hybrid DFT (HSE06) gives Be on C's site next to Sn on C's site in C (Fd-3m) (charge +1, spin 1/2, about Cs symmetry, nucleus: Be with 6 C at 1.67 to 1.85 Å and 1 Sn at 2.08 Å, part of the defect, 3.55 Å from the atom with the most spin) a ⁹Be hyperfine tensor principal value of least absolute size of -0.82 MHz, a ⁹Be hyperfine eigenvalue with the intermediate magnitude of 1.67 MHz and a principal ⁹Be hyperfine coupling largest in magnitude of 2.20 MHz.